{"compound": "BaHgIn3", "space_group": "I-4m2, tetragonal", "method": "hybrid DFT (HSE06)", "lowest optical-branch frequency at the BZ center (negative for an imaginary mode) [cm-1]": 27.88}
{"compound": "ZnMnF6", "space_group": "R-3, rhombohedral", "method": "MACE-MPA-0 (machine-learned potential)", "lowest optical-branch frequency at the BZ center (negative for an imaginary mode) [cm-1]": 103.2}
{"compound": "CuSn4", "space_group": "Ccce, orthorhombic", "method": "DFT (PBEsol)", "lowest optical-branch frequency at the BZ center (negative for an imaginary mode) [cm-1]": 35.15}
{"compound": "Cs4TlCl5", "space_group": "I4, tetragonal", "system": "+1.2% strain applied along the [100] axis", "method": "DFT (PBEsol)", "lowest optical-branch frequency at the BZ center (negative for an imaginary mode) [cm-1]": 34.59, "orientationally averaged electronic relative permittivity εr,∞": 2.771, "mean long-wavelength refractive index": 1.665}
{"compound": "Al2InGaN4", "space_group": "Amm2", "method": "PET-MAD-S 1.6+D3(BJ) (machine-learned potential)", "lowest optical-branch frequency at the BZ center (negative for an imaginary mode) [cm-1]": 115.4}
{"compound": "SbNO", "space_group": "Cc, monoclinic", "system": "biaxial ε∥ = +1%, (001) plane", "method": "rev-vdW-DF2", "remark": "doubtful: it relaxed to a cell whose proportions differ from the given one's by over 8%", "lowest optical-branch frequency at the BZ center (negative for an imaginary mode) [cm-1]": 146.7}
{"compound": "Li2BaGeSe2S2", "space_group": "Fmm2, orthorhombic", "method": "DFT (r2SCAN)", "lowest optical-branch frequency at the BZ center (negative for an imaginary mode) [cm-1]": 72.29}
{"compound": "MnCo5Ni2", "space_group": "I4/mmm", "method": "DFT (PBEsol)", "lowest optical-branch frequency at the BZ center (negative for an imaginary mode) [cm-1]": 125.7}